1. LaB6 (Pm-3m): PET-OMAD-S (machine-learned potential) lowest zone-center optical phonon frequency (negative if imaginary) -348.4 cm^-1
2. Ba2Hf2N3F3 (P-4m2): DFT (PBE) formation enthalpy -2.29 eV per atom